r2SCAN run on tetragonal BaAgZnSn2 (space group I-4m2, No. 119) finished: unscreened plasma energy of free electrons = 4.37 eV, least unscreened plasma energy over polarisations = 3.91 eV, lowest plasmon = 11.14 eV, sunlight absorbed by an opaque piece = 47 %, daylight through a 10 nm film = 22 %, width of hyperbolic range = 0.00 eV
r²SCAN+rVV10 run on monoclinic Ba6Se3SCl2 (space group C2/m, No. 12) finished: unscreened plasma energy of free electrons = 3.30 eV, lowest plasmon = 1.63 eV, width of clear window above plasmon = 1.97 eV, sunlight absorbed by an opaque piece = 61 %, daylight through a 10 nm film = 97 %, width of hyperbolic range = 0.00 eV
r2SCAN run on tetragonal CaReN2 (space group P4/mmm, No. 123) finished: unscreened plasma energy of free electrons = 6.68 eV, least unscreened plasma energy over polarisations = 4.62 eV, lowest plasmon = 5.50 eV, sunlight absorbed by an opaque piece = 37 %, daylight through a 10 nm film = 26 %, width of hyperbolic range = 0.00 eV
r2SCAN run on orthorhombic Au3Zn5 (space group Cmmm, No. 65) finished: unscreened plasma energy of free electrons = 8.72 eV, least unscreened plasma energy over polarisations = 8.25 eV, lowest plasmon = 10.84 eV, plasmonic quality −ε1/ε2 at 633 nm = 1.4, sunlight absorbed by an opaque piece = 17 %, daylight through a 10 nm film = 22 %
r2SCAN run on orthorhombic Ca3Ni4Si4 (space group Immm, No. 71) finished: unscreened plasma energy of free electrons = 3.97 eV, least unscreened plasma energy over polarisations = 2.66 eV, lowest plasmon = 15.04 eV, plasmonic quality −ε1/ε2 at 633 nm = 0.50, sunlight absorbed by an opaque piece = 39 %, daylight through a 10 nm film = 40 %
r2SCAN run on Y3PdO (space group Cmcm) finished: unscreened plasma energy of free electrons = 2.58 eV, least unscreened plasma energy over polarisations = 1.54 eV, lowest plasmon = 12.05 eV, plasmonic quality −ε1/ε2 at 633 nm = 0.29, sunlight absorbed by an opaque piece = 47 %, daylight through a 10 nm film = 39 %
r2SCAN run on monoclinic La3NiIn (space group C2/m, No. 12) finished: unscreened plasma energy of free electrons = 2.24 eV, least unscreened plasma energy over polarisations = 2.10 eV, lowest plasmon = 11.24 eV, plasmonic quality −ε1/ε2 at 633 nm = 0.15, sunlight absorbed by an opaque piece = 40 %, daylight through a 10 nm film = 23 %
r2SCAN run on tetragonal MgMnNi2C (space group P4/mmm, No. 123) finished: unscreened plasma energy of free electrons = 2.71 eV, least unscreened plasma energy over polarisations = 2.59 eV, lowest plasmon = 16.51 eV, plasmonic quality −ε1/ε2 at 633 nm = 0.01, sunlight absorbed by an opaque piece = 47 %, daylight through a 10 nm film = 25 %